Crystal, System, Functional, Remark, Result
interfacial N in the Ir(111)/two-layer graphene coincidence supercell, "most stable site, one solute atom per 0.83 nm², matched at 13:16 surface cells, rotated by 13.9°, graphene strained by -0.5% and -0.5%", r2SCAN+rVV10, "an idealized interface, with no sites tried inside the graphene", shortest N–Ir interatomic distance involving the solute 1.93 Å; shortest N–C interatomic distance involving the solute 2.59 Å; Bader partial charge of the N impurity atom -0.82 e; Hirshfeld magnetic moment on the N solute atom 0.00 μB; Voronoi volume V_V of solute N 13.4 Å³
formation of the Ga(OH)₂⁺/OH⁻ ion pair in electron collisions with free Ga(OH)₃ molecules, -, ωB97M-V//ωB97X-D3(BJ), not checked against measurements, thermodynamic threshold energy at 0 K 10.36 eV
bond scission O₃(a) → O₂(a) + O(a) on Ru(0001) with an ethylbenzene adlayer of 1.3 molecules/nm², "1.59 nm² cell, PhEt: ethylbenzene", optB88-vdW//rev-vdW-DF2, "the same calculation in rev-vdW-DF2 missed its lab check on clean surfaces' barriers; no saddle, as the path falls straight to the products; a reactant or product has no intact minimum", "apparent activation energy along the proposed path, relative to the reactant in the gas phase -3.63 eV"
"Si(100)-p(2×2) (clean, buckled dimers)", "C atom (bonded to 3 H and N; one of 8 alike) of intact adsorbed Ti(NMe2)4, coverage 0.85 per nm²", r2SCAN ΔSCF on r2SCAN+rVV10 geometries, "its lab check passed, but had no case like this; partly dissociated, with a bond stretched by over 18%", "C 1s binding energy (referenced to the vacuum level of the adsorbate-free surface, calibrated to one measured line) 290.70 eV"